Calculated properties

Task: estimate the r2SCAN meta-GGA result for the magnesium zirconium nitride MgZr2N in #166.
Answer: mass per unit volume 5.08 g/cm3, decomposition energy (negative if stable) 62 meV per atom, atomization energy per atom 5.44 eV/atom and Fermi-level density of states 0.67 per eV per atom

Q: What does r2SCAN+U give for FeV(PO4)2F2 in #2?
A: The E_form is -2.37 eV/atom.